Calculated properties

We ran HSE06 on orthorhombic Bi$_{2}$S$_{2}$Te (Immm) and found that its calculated smallest direct gap is 1.405 eV.